First-principles data

compound, symmetry, system, theory, HSE06 mean phonon thermal conductivity κ_ph from the Boltzmann transport equation for 20 nm grains at 300 K with the mass of one atomic species altered [W/mK]
MgSnB2O6, R-3, "temperature: 300, grain: 20, mass of: Mg, mass: 118.7", "Boltzmann equation in the hybrid HSE06, with Mg's mass set to 118.7", 4.11
VAlSr2O6, Fm-3m, "temperature: 300, grain: 20, mass of: Sr, mass: 40.0", "Boltzmann equation in the hybrid HSE06, with Sr's mass set to 40", 5.24
ErHS, P-6m2, "temperature: 300, grain: 20, mass of: S, mass: 79.0", "Boltzmann equation in the hybrid HSE06, with S's mass set to 79", 6.61